Computed values

GGA-PBEsol gives a neutral missing O atom (site 1 of 4) in magnesium zirconium tantalum oxide MgZrTa2O8 (P2) (24-atom supercell, elemental reference states) an E_form of 6.70 eV. LDA predicts that a neutral O interstitial in ScPd6Sn2 (P-62m) (27-atom cell, from the pure elements) (remark: doubtful: it includes the strain energy of another functional's geometry) has an E_form of -2.38 eV. SevenNet-l3i5 (machine-learned potential) predicts that a neutral Cd-on-Te antisite (site 4 of 4) in CdZn4SeTe4 (Cm) (30-atom supercell, elemental reference states) has an E_form of 2.23 eV. GGA-PBEsol predicts that a neutral missing P atom (next to 1 Al and 3 In) in indium aluminum phosphide In2AlP3 (C222) (24-atom supercell, elemental reference states) has an E_form of 2.71 eV. SevenNet-l3i5 (machine-learned potential) predicts that a neutral missing O atom (site 3 of 6) in LiH3Se2O6 (Pc) (48-atom supercell, elemental reference states) has an E_form of 2.31 eV. GGA-PBEsol predicts that neutral H in an interstitial position in scandium iridium oxide Sc6IrO12 (R-3) (38-atom supercell, elemental reference states) has an E_form of -0.77 eV. SevenNet-0 (machine-learned potential) predicts that a neutral As vacancy in Ba2HgAsSb (P-1) (30-atom cell, from the pure elements) has an E_form of 1.06 eV. PET-MAD-S 1.6 (machine-learned potential) gives a neutral missing Ba atom (next to 2 Cu and 10 Ge) in barium copper germanide Ba2CuGe3 (Fmmm) (24-atom supercell, elemental reference states) an E_form of 3.34 eV. GGA-PBEsol predicts that neutral H in an interstitial position in Ti-Au compound TiAu (P4/mmm) (Au-rich environment, 32 atoms per supercell) has an E_form of -0.31 eV. HSE gives a neutral As vacancy in ZrRhAs (F-43m) (24-atom cell, from the pure elements) (remark: doubtful: it includes the strain energy of another functional's geometry) an E_form of 5.24 eV. r²SCAN+rVV10 predicts that a neutral Ni-on-B antisite in CaLaPt2Ni6B2 (P6/mmm) (36-atom supercell, elemental reference states) has an E_form of 3.23 eV. r²SCAN predicts that a neutral missing Cs atom (9-fold site) in cesium iridium fluoride Cs3IrF6 (C2/m) (30-atom supercell, elemental reference states) has an E_form of 2.97 eV. SCAN predicts that a neutral Ga vacancy (next to 2 As, 1 P and 1 Sb) in Ga6PAs4Sb (Pm) (24-atom cell, from the pure elements) (remark: doubtful: it includes the strain energy of another functional's geometry) has an E_form of 2.73 eV. r²SCAN+rVV10 predicts that a neutral Zn-on-Pt antisite (site 2 of 5) in Pt-Ag-Zn compound Pt12AgZn3 (P4/mmm) (32-atom supercell, elemental reference states) has an E_form of -0.64 eV. rVV10 predicts that a neutral Mo-on-Se antisite (site 2 of 7) in TiMo3Se7Te (P1) (24-atom supercell, elemental reference states) (remark: doubtful: the cells may differ in a second way, such as a distortion that only some of them made, so their differences needn't come from the stated change) has an E_form of 3.67 eV. LDA predicts that a neutral W-on-Pt antisite (site 2 of 2) in W-Pt compound WPt3 (Pmmn) (W-rich environment, 32 atoms per supercell) (remark: doubtful: it includes the strain energy of another functional's geometry) has an E_form of 0.06 eV. HSE gives a neutral Al-on-Ag antisite (site 3 of 4) in Ag-Al compound Ag8Al3 (C2/m) (Al-rich environment, 33 atoms per supercell) (remark: doubtful: it includes the strain energy of another functional's geometry) an E_form of -0.06 eV. r²SCAN predicts that a neutral missing Hf atom in hafnium tantalum carbide HfTaC2 (R-3m) (28-atom supercell, elemental reference states) has an E_form of 6.10 eV. PET-MAD-S 1.6 (machine-learned potential) gives neutral Cu in an interstitial position in Ge7S2Se2Te3 (Cm) (56-atom supercell, elemental reference states) an E_form of 0.97 eV. HSE predicts that a neutral Ga-on-Ir antisite (10-fold site) in Y4Ir4Ga (C2/m) (27-atom cell, from the pure elements) (remark: doubtful: it includes the strain energy of another functional's geometry) has an E_form of 0.92 eV. HSE predicts that a neutral missing In atom in rubidium thallium indium bromide RbTl2InBr4 (P2/m) (32-atom supercell, elemental reference states) (remark: doubtful: it includes the strain energy of another functional's geometry) has an E_form of 0.99 eV. AM05 gives a neutral Si-on-Sn antisite in Si4Ge3Sn (Amm2) (32-atom cell, from the pure elements) (remark: doubtful: it includes the strain energy of another functional's geometry) an E_form of -0.63 eV. r²SCAN+D4 predicts that a neutral missing Sb atom (site 1 of 4) in gallium aluminum antimonide Ga5AlSb6 (Pmm2) (24-atom supercell, elemental reference states) (remark: doubtful: it includes the strain energy of another functional's geometry) has an E_form of 3.36 eV. HSE predicts that a neutral missing O atom in lutetium tin oxide Lu5Sn3O (Fmmm) (36-atom supercell, elemental reference states) (remark: doubtful: it includes the strain energy of another functional's geometry) has an E_form of 6.25 eV.